rhombohedral Li₃MnNp₃Se₈ (R-3m, No. 166) / DFT (r2SCAN) / principal EFG component Vzz at the Li site 0.03 ×10²¹ V/m² / principal EFG component Vzz at the Mn site 0.24 ×10²¹ V/m² / quadrupole asymmetry parameter for manganese 0.00 / absolute value of the nuclear quadrupole coupling constant of manganese 1.93 MHz / highest nuclear quadrupole resonance frequency of manganese 0.580 MHz
rhombohedral Ti₃Pd₂In₂ (R-3m, No. 166) / DFT (r2SCAN) / ε2^inter(3 eV) 15 / ε2^inter(5 eV) 10